V2Cr4Si5 [Ibam] by r2SCAN => mean atomic volume 12.2 Å^3/atom
C24H16Mo3N4O9 [C2] by r²SCAN+rVV10 shifted to the HSE06 gap => refractive index (589 nm, 3° from c) 1.74, refractive index n along [010] at λ = 589 nm 2.12, refractive index n for 589 nm light polarised nearly normal to the b–c plane 2.27
orthorhombic V2NbAs3 [Pmc21] by r2SCAN => g(EF) 0.18 per eV per atom
monoclinic MnLi3SbO6 [C2] by HSE06 => largest sphere-integrated Mn moment magnitude 2.65 μB
tetragonal CrPtSbO6 [P42nm] by r²SCAN with spin–orbit coupling => magnetic anisotropy constant K -0.30 MJ/m³, anisotropy energy E_ani -0.18 meV per magnetic atom
tetragonal Ru3MnSc4 [I4/mmm] by r2SCAN => ⟨q_Bader⟩(Sc) 1.46 e, ⟨q_Bader⟩(Mn) -0.53 e, ⟨q_Bader⟩(Ru) -1.77 e
monoclinic Ba2LiB5O10 [P21/m] by r2SCAN => distance between the nearest boron and oxygen atoms 1.33 angstrom, distance between the nearest lithium and oxygen atoms 1.86 angstrom, distance between the nearest barium and oxygen atoms 2.65 angstrom
cubic InPd12Y4 [Im-3m] by r2SCAN => mean atomic volume 18.0 Å^3/atom
rhombohedral HfBaSb2 [R-3m] by r²SCAN+rVV10 => Ba 5p electron count per atom (filled states) 6.0, EF-referenced center of mass of the occupied Ba 5p partial DOS -13.73 eV, Hf 5d electron count per atom (filled states) 2.8, Sb 5s electron count per atom (filled states) 1.7, EF-referenced center of mass of the occupied Sb 5s partial DOS -9.06 eV, Sb 5p electron count per atom (filled states) 4.2
V4Mn5Fe [P4/mmm] by r2SCAN => real dielectric function ε1(633 nm) 6.7, ε2 at 633 nm 17
CaPt2B2C [I4/mmm] by r2SCAN => g(EF) 0.13 per eV per atom
TaPCl10 [P-1] by r²SCAN+rVV10 => energy separation ΔE to the next valence band 0.00 eV
tetragonal Cu5NiMg2 [P4/mmm] by r2SCAN => mean atomic volume 12.7 Å^3/atom
orthorhombic AgCo2La2 [Cmmm] by r2SCAN => computed energy gap 0.00 eV
CaAu3Sn [P4/nmm] by r2SCAN => DOS at EF with SOC 0.45 per eV per atom
rhombohedral Sn2KP2 [R-3m] by r²SCAN+rVV10 => unscreened plasma frequency 2.23 eV, vF,rms 4.11 ×10⁵ m/s, ρ0 × λ 44.2 ×10⁻¹⁶ Ω m², lowest Drude plasma frequency 1.15 eV, ħω_p (max) 2.60 eV, resistivity–mean free path product along the best axis 33.6 ×10⁻¹⁶ Ω m²
hexagonal In3CuLa3Ge2 [P-62m] by r2SCAN => EFG tensor eigenvalue Vzz for La 5.40 ×10²¹ V/m², ηQ(La) 0.26, unsigned quadrupole coupling constant (QCC) of La 26.9 MHz, maximum lanthanum nuclear quadrupole resonance (NQR) frequency 5.73 MHz, EFG tensor eigenvalue Vzz for Cu -1.40 ×10²¹ V/m², ηQ(Cu) 0.00
hexagonal Mg6Ba2Si3 [P-62m] by r2SCAN => computed energy gap 0.00 eV
monoclinic InZn3Ca2 [Cm] by r2SCAN => reflectance at 450 nm 59 %, reflectance at 550 nm 67 %, reflectance at 633 nm 67 %, reflectance at 650 nm 66 %
hexagonal Sn2Pd6As [P-62m] by r2SCAN => EFG tensor eigenvalue Vzz for Sn 12.5 ×10²¹ V/m², ηQ(Sn) 0.00, EFG tensor eigenvalue Vzz for As -1.12 ×10²¹ V/m², ηQ(As) 0.00, unsigned quadrupole coupling constant (QCC) of As 8.39 MHz, maximum arsenic nuclear quadrupole resonance (NQR) frequency 4.20 MHz
orthorhombic Ir3Co3Ta2 [Pmmm] by r2SCAN => distance between the nearest tantalum and cobalt atoms 2.64 angstrom, distance between the nearest tantalum and iridium atoms 2.64 angstrom, distance between the nearest cobalt and iridium atoms 2.65 angstrom
orthorhombic Cd2PtCa [Pnma] by r2SCAN => Im ε_inter at ħω = 3 eV 8.9, Im ε_inter at ħω = 5 eV 4.1
monoclinic Pd4Sr7O15 [Pc] by r2SCAN => E_form -1.99 eV per atom
tetragonal ScBaSb [I4/mmm] by r²SCAN+rVV10 => real dielectric function ε1(633 nm) 10, ε2 at 633 nm 7.5
rhombohedral AuSbAs2 [R3m] by r2SCAN => E_form 0.09 eV per atom
Ba2NiCuZn6 [Fm-3m] by r2SCAN => color coordinate L* 81, redness (a*) -5, b* 0.00, CIE 1976 a,b chroma 5
monoclinic Ra3Si4P6 [P21/m] by r²SCAN+rVV10 => mean atomic volume 25.1 Å^3/atom
Fe2AgAl3 [P4/mmm] by r2SCAN => E_form -0.15 eV per atom
orthorhombic Pd3Fe2 [Cmcm] by r2SCAN => g(EF) 0.52 per eV per atom
rhombohedral WRu2Ba4O12 [R3m] by r²SCAN shifted to the HSE06 gap => ordinary index no at 589 nm (E ⊥ c) 3.01, index of refraction along c at a wavelength of 589 nm 2.90
monoclinic EuLi2GeO2S2 [C2] by r2SCAN => EFG tensor eigenvalue Vzz for O 8.40 ×10²¹ V/m², ηQ(O) 0.09, unsigned quadrupole coupling constant (QCC) of O 5.20 MHz, maximum oxygen nuclear quadrupole resonance (NQR) frequency 1.56 MHz, EFG tensor eigenvalue Vzz for S 13.1 ×10²¹ V/m², ηQ(S) 0.03
Na3Y3PtO8 [R-3m] by r2SCAN => ⟨q_Bader⟩(Na) 0.87 e, ⟨q_Bader⟩(Y) 2.18 e, ⟨q_Bader⟩(Pt) 1.44 e, ⟨q_Bader⟩(O) -1.32 e